Simulation summary

[r2SCAN ΔSCF on r2SCAN+rVV10 geometries] am-InGaZnO4 with a surface OH concentration of 6.9 per nm², O atom (in C6H15O3Si; bonded to C and Si) of the adsorbed product of the step O-H* + Si(OEt)4 → O-Si(OEt)3* + EtOH, θ = 0.86 nm⁻² (remark: not checked against measurements; one small patch, and a learned potential made the glass; the surface is metastable, as it has a lower form; the product may have lower forms): O 1s core-electron binding energy shift (ΔCEBE) relative to O bonded to C and Si in the free TEOS molecule = -0.73 eV, initial-state part of the O 1s shift (relative to O bonded to C and Si in gaseous Si(OEt)4) = 0.09 eV, final-state (screening) part of the O 1s shift (relative to O bonded to C and Si in gaseous Si(OEt)4) = -0.82 eV
[transition-state theory on optB88-vdW//r2SCAN+rVV10] bare Ru(0001) surface, reaction [C4H7O]* + MoO2Cl2 → Cl* + [C4H7O]MoO2Cl* at a full inhibitor layer of butanal (bound by butanal → C4H7O* + ½ H2; 3.8 per nm²), 1.57 nm² surface unit cell, gas-phase pressure of 10 Pa (remark: not checked against measurements; from a constrained structure, not a true saddle; with estimated vibrations): base-10 logarithm of the per-site forward rate in s⁻¹ at 400 °C, assuming no reverse reaction = 4.2
[HSE06-D3//r2SCAN+rVV10] hexafluoroacetylacetone (enol) adsorbed on Si(111), with one H on each top Si atom, coverage 0.87 per nm², reacted: C5H3O2F6 (with H from the surface, on Si) (remark: not checked against measurements; other products may be lower): reactive chemisorption energy, gas-phase reference (negative = exothermic) = -1.69 eV
[r2SCAN+rVV10] SiCl4 on the hydroxylated (001) facet of monoclinic-phase HfO2 bearing 7.6 bridging OH nm⁻², not dissociated, surface concentration 0.95E14 cm-2: distortion energy of the surface on adsorption = 1.55 eV, adsorbate contribution to the deformation energy = 3.09 eV, interaction energy of the strained adsorbate and surface in the distortion/interaction analysis = -6.34 eV, dispersion component of the adsorption energy from the nonlocal correlation functional = -0.58 eV, ΔZPVE upon adsorption = 0.03 eV, maximum harmonic frequency of the adsorbate = 887 cm⁻¹
[scalar-relativistic ωB97M-V] isolated neutral Mn–Ta atom pair, lowest state found, referenced to the free atoms (remark: not checked against measurements): interatomic potential energy U(r) at r = 0.7 Å = 663.1 eV, interatomic potential energy U(r) at r = 0.8 Å = 366.8 eV, interatomic potential energy U(r) at r = 0.9 Å = 207.7 eV
[optB88-vdW//rev-vdW-DF2] surface reaction CH2CHC(O)CHCC(ads) + O(ads) → CHCHC(O)CHCC(ads) + OH(ads) on Rh(211) (remark: not checked against measurements): reaction energy E_rxn, non-interacting separate adsorbates = 0.00 eV
[r2SCAN ΔSCF on r2SCAN+rVV10 geometries] amorphous SiO2 with 4.1 OH per nm², Si atom (in a molecule with no bond to the surface; bonded to 2 N and 2 C) of intact adsorbed SiMe2(NMe2)2, coverage 0.69 per nm² (remark: its lab check passed, but had no case like this; one small patch, and a learned potential made the glass; the surface is metastable, as it has a lower form): binding energy Eb of the silicon 2p3/2 level with respect to the vacuum level of the surface without adsorbates (calibrated to one measured line) = 106.87 eV, EB(Si 2p3/2) − EB(substrate Si 2p3/2) = -1.99 eV, Si 2p3/2 BE shift from the substrate line (initial-state part only) = -1.63 eV, core-hole screening contribution to the Si 2p3/2 BE shift relative to the substrate signal = -0.36 eV
[a collision-limit estimate on r2SCAN-D4//PBE0-D3(BJ)] gas-phase reaction Ru(chd)(CO)3 → Ru(chd)(CO)2 + CO, chd: 1,3-cyclohexadiene (remark: not checked against measurements): maximum possible log10 k∞ at 200 °C, k∞ in s⁻¹ = -1.6, maximum possible log10 k∞ at 300 °C, k∞ in s⁻¹ = 1.9, maximum possible log10 k∞ at 400 °C, k∞ in s⁻¹ = 4.3
[r2SCAN+rVV10 on rescaled rev-vdW-DF2 geometries] Sn_Ti defect 4.0 Å beneath the Al-terminated (110) surface of Al3Ti, Sn moves off-site on relaxation (remark: the same calculation in rev-vdW-DF2 missed its lab check on pure metals): formation energy of substitutional Sn on the Ti site (relative to bulk solid α-Sn and Ti) = 2.64 eV
[r2SCAN-D4//PBE0-D3(BJ)] gas-phase reaction Rh(iPr-amd)(chd) + H2 → RhH(chd) + HiPr-amd, chd: 1,3-cyclohexadiene, iPr-amd: N,N'-diisopropylacetamidinato (remark: not checked against measurements): reaction enthalpy ΔHr at T = 298 K = 153.1 kJ/mol
[r2SCAN+rVV10] Cr(CO)6/TiN(100) adsorption system with a bare substrate, not dissociated, surface concentration 0.86E14 cm-2: net atoms-in-molecules (Bader) charge on the adsorbate = -1.32 e, work function shift upon adsorption = 1.15 eV
[PBEsol ΔSCF on r2SCAN geometries] α-Al2O3 (R-3c), interstitial C, charge +2, atom: O with 1 C at 1.51 Å and 3 Al at 1.96 to 2.05 Å, 1.5 Å from the defect (remark: such values missed their lab check; metastable, as the same atoms form a lower defect): O 1s core-level binding energy shift from the defect-free crystal = 2.53 eV
[optB88-vdW//rev-vdW-DF2] H2* on O-precovered Mo(110), 10.7 O nm⁻², in-plane cell area 1.12 nm² (remark: the same calculation in rev-vdW-DF2 missed its lab check on clean surfaces; it may split as it lands; the layer has a lower arrangement that the search missed): adsorption energy relative to that on the clean surface (positive = destabilized) = 0.16 eV
[harmonic transition-state theory on r2SCAN+rVV10//rev-vdW-DF2] the reaction C2H5* → C2H4* + H* on Al/Ir-terminated IrAl(110) (remark: the same calculation in rev-vdW-DF2 missed its lab check on barriers): lg(k_fwd/s⁻¹) at 200 °C = 8.2, lg(k_fwd/s⁻¹) at 300 °C = 8.9, lg(k_fwd/s⁻¹) at 400 °C = 9.4, log10 of the reverse reaction rate per site in s⁻¹ at unit coverages and 300 °C = 1.1
[DD-PBE0 on HSE06 geometries] gallium monophosphide, P vacancy defect, charge -2, spin 1/2, about C2 symmetry, nucleus: P with 4 Ga at 2.36 to 2.58 Å, 4.01 Å from the atom with the most spin, mean of 2 alike (remark: this charge is never the stable one; rough, as it's sensitive to the k-mesh; the isotropic part lacks core polarization): A_iso(³¹P) = 73.1 MHz, b(³¹P) (A∥ = a + 2b) = 4.04 MHz
[r2SCAN+rVV10] wurtzite AlN co-doped with Be (12.5% of cation sites) and Si (12.5% of cation sites), cell and ions relaxed to zero stress, single Al36Be6Si6N48 SQS cell: ECN of Al = 3.9, average length of bonds to Al = 1.878 Å, ECN of Si = 3.9, average length of bonds to Si = 1.766 Å, ECN of Be = 3.8, average length of bonds to Be = 1.800 Å
[harmonic transition-state theory on rev-vdW-DF2] Co(CH3)Cl(ads) → CoCl(ads) + CH3(ads) on mixed-terminated (Al/Co) CoAl(110) (remark: this method missed its lab check on barriers): lg(k_fwd/s⁻¹) at 200 °C = 12.3, lg(k_fwd/s⁻¹) at 300 °C = 12.6, lg(k_fwd/s⁻¹) at 400 °C = 12.8
[r2SCAN+rVV10] HfO2 in the tetragonal P42/nmc phase with 3.12% calcium and 6.25% niobium substitution on the cation sublattice, cell and ions relaxed to zero stress, single Hf29Nb2CaO64 SQS cell (remark: the tetragonal cell is distorted, and is tetragonal only on average): mass density = 10.071 g/cm3, effective IR-active phonon frequency = 262 cm⁻¹
[r2SCAN+rVV10] non-crystalline Si3N4 with 4.3 surface NH2 and 4.3 surface NH per square nanometer, reaction N-H* + Mo(NtBu)2(NMe2)2 → N-Mo(NtBu)2(NMe2)* + HNMe2 (Mo(NtBu)2(NMe2)2 = bis(tert-butylimido)bis(dimethylamido)molybdenum), A = 2.33 nm² per cell (remark: its edge-sharing tetrahedra may be unusually reactive; one patch of a glass that a learned potential made; the slab has a lower form): Mo–N bond length of the newly formed bond in the product = 1.99 Å